Q: What does r2SCAN give for Hf5TiC5 (space group C2/m)?
A: The shortest Hf–C bond length is 2.22 angstrom and the shortest Ti–C bond length is 2.28 angstrom.